Acetone adsorbed on amorphous SiO2 film surface with an areal OH density of 4.1/nm² (1.45 nm² surface unit cell, gas-phase pressure of 10 Pa) was studied in transition-state theory on HSE06-D3(BJ)//r²SCAN+rVV10 (remark: not checked against measurements; one patch of a glass that a learned potential made; the slab has a lower form), where its log10(θ) at adsorption-desorption equilibrium for the intact molecule, 250 °C, reactions ignored equals -2.4.